Calculated properties

Sn₂AuAg₅ (Amm2); GGA-PBEsol; ΔE_f: -0.06 eV per atom
TiSnSr₂O₆ (Amm2); PBE+rVV10L (remark: doubtful: it includes the strain energy of another functional's geometry); ΔE_f: -2.76 eV per atom
Cd₃Fe₈Ba (I4₁/amd); GGA-PBE; ΔE_f: 0.34 eV per atom
NbHfSr₂O₆ (P4/mmm); GGA-PBEsol; ΔE_f: -3.20 eV per atom
ZrSSe (P2₁/m); r²SCAN (remark: doubtful: it includes the strain energy of another functional's geometry); ΔE_f: -1.67 eV per atom
TaTi₂HfO₈ (Pm); GGA-PBEsol; ΔE_f: -3.10 eV per atom
wurtzite zinc(II) oxide (P6₃mc); PBE+D3(BJ); ΔE_f: -1.43 eV per atom [experiment: formation enthalpy -350.5 kJ/mol (wurtzite, 298.15 K)]
ZnHgCdTe₃ (P3m1); r²SCAN; ΔE_f: -0.42 eV per atom